DFT results

Within r2SCAN, HRbTeZn (No. 11) is found to have a V/N of 30.6 Å³ per atom.
Within r2SCAN, Co5Ir13Mn2 (No. 8) is found to have a crystallographic density Dx of 17.93 g/cm³, an energy relative to competing phases of 58 meV per atom, a cohesion energy of 6.19 eV atom⁻¹ and a density of states at the Fermi level of 0.86 per eV per atom.
Within r2SCAN+rVV10, MgSnF6 (P-31c) is found to have a V/N of 12.3 Å³ per atom.
Within r2SCAN+rVV10, against HSE06's band edges, interstitial H in CuCdBeAlTe4 (I-4) is found to have a donor level below the CBM of 1.74 eV, an acceptor level position above Ev of 0.77 eV, a trap depth of the deepest defect level, relative to the nearest band edge of 0.77 eV and an E_f(H_i⁺, EF = E_VBM) of 1.16 eV.
I6Li2Th (No. 163) was studied in r2SCAN+rVV10, where its enthalpy of formation equals -1.37 eV atom⁻¹.
CaAl2O4 (P63) (site: Ca1) was studied in r2SCAN+U ΔSCF, scaled to measurement, where its predicted lowest Ce³⁺ 4f → 5d excitation energy equals 4.16 eV.
Within r2SCAN, ordered Cd0.5Zn0.5Se0.5S0.5 (No. 160) is found to have a V/N of 23.9 Å³ per atom.
CuK2Sb (No. 63) was studied in HSE06, where its magnetization M equals 0.00 μB/atom.